With r²SCAN shifted to the HSE06 gap, we obtain for KSrAsO4·8H2O [I41md, #109] a direct optical absorption onset E_onset at 1 μm⁻¹ of 7.06 eV, a calculated absorption onset relative to the band gap of 0.71 eV, a direct optical absorption onset E_onset at 10 μm⁻¹ of 7.42 eV, a direct contribution to the absorption coefficient at 589 nm of 0.00 per μm and an ideal solar conversion efficiency of a 0.5 micron thick PV cell without phonon-assisted absorption of 0.0 %.